formula & space group & case & theory & energy per atom referenced to the Amm2-ordered phase with 53% unlike pairs [meV/atom] \\
\hline
Ba2AcLaO4I2 & Pm & Amm2 order with 76% unlike pairs & PBEsol & -7.040 \\